| crystal | method | remark | adatom adsorption energy, E_ads = E(slab+atom) − E(slab) − E(atom) [eV] |
|---|---|---|---|
| single zinc atom on the (111) face of iridium | r2SCAN+rVV10 | this method missed its lab check on metal adatoms | -2.078 |
| one Mo adatom on strained Al(111) (ε_xx = ε_yy = +1.5%) | RPBE | the same calculation in r2SCAN+rVV10 missed its lab check on metal adatoms; functionals disagree on its spin | -2.909 |
| single niobium atom on the (111) face of gold | RPBE | the same calculation in r2SCAN+rVV10 missed its lab check on metal adatoms; the adatom is metastable, as it's lower once it enters or rearranges the surface | -3.146 |
| a single Sb adatom on TiN(111), with a full layer of NH in the places of the next N | r2SCAN+rVV10 | not checked against measurements; it has partly or wholly broken a bond of the surface; an idealized termination | -1.380 |
| a single Hf adatom on monolayer WSe2 | rev-vdW-DF2 | the same calculation in r2SCAN+rVV10 missed its lab check on metal adatoms; the adatom is metastable, as it's lower once it enters or rearranges the surface | -1.768 |
| single chromium atom on the (100) face of tantalum | r2SCAN+rVV10 | this method missed its lab check on metal adatoms; functionals disagree on its spin | -3.045 |
| one adsorbed Sb atom on the bare (110) surface of GaAs | r2SCAN+rVV10 | not checked against measurements | -1.905 |
| single Si adatom on 4H-SiC(0001), with one H on each top Si atom | HSE06+D3(BJ)//r2SCAN+rVV10 | not checked against measurements; the adatom is metastable, as it's lower once it enters or rearranges the surface; it has partly or wholly broken a bond of the surface | -2.098 |